Simulation summary

Calculations on a substitutional As impurity at the Ge site in PdGeSe4 in P-1 (1 in 6) with HSE06+D3(BJ) yield a density of electronic states g(E) within roughly 0.4 eV on either side of the Fermi level of 0.211 states/eV per atom.
Calculations on neutral antisite Tl on the Cs sublattice in Cs2TlMnCl6 in Fm-3m (40-atom cell) with PBEsol+DMFT yield a largest long-lived d-shell local moment in the paramagnetic state of 4.472 μB and a largest instantaneous d-shell magnetic moment of 4.540 μB.
Calculations on the (010) surface of TiTaMo3 in Fmm2 (6.8 Å film) with r²SCAN yield a surface energy σ of 2.7 J/m^2.
With SG4, we obtain for the (11-20) surface of Pb2SnSSe2 in P-3m1 (8.5 Å film) an electron affinity of 3.3 eV.
With GGA-PBEsol, we obtain for CoAuCu4Sn6 in C2/m an E_f of -0.1 eV atom⁻¹.
Calculations on a substitutional Sb impurity at the Pb site in Hf5CuPb3 in P63/mcm (1 in 12) with r²SCAN+SOC yield a density of electronic states g(E) within roughly 0.4 eV on either side of the Fermi level of 0.671 states/eV per atom.
With GGA-PBEsol, we obtain for MgCoZn12(110) surface in C2/m (11.7 Å film) a surface energy σ of 1.2 J/m^2.
With LDA, we obtain for a substitutional Sn impurity at the Al site (site 1 of 4) in Al7P6As in Imm2 (1 in 14) (remark: doubtful: it includes the strain energy of another functional's geometry) an energy of substitution of 1.9 eV.